First-principles data

reaction W(N(CH3)2)2* → W(N(CH3)2)* + N(CH3)2* on Si-terminated tetragonal WSi2(112) by optB88-vdW//rev-vdW-DF2 (remark: this method puts whole depositions too far uphill) => reaction energy for separately adsorbed reactants and products -0.06 eV